DFT results

PBEsol predicts that orthorhombic Ti-Ta-Ir compound Ti₃TaIr₂ (Cmmm) has a formation energy of -0.65 eV/atom.